First-principles data

Calculations on the recoil ejection of HfS4 from the surface of reconstructed bare m-HfO₂ (001) doped with S on O sites (8.5 nm⁻²) (outward-normal kick to the whole HfS₄ group incl. shared ligands, 2 Hf-O and 7 S-Hf bonds to the surface, Hf 1.38 Å below the highest atom, 1.06 nm² cell, 0 K) with r2SCAN yield a mean Bader charge on the bonded O neighbors before the kick of -1.33 e.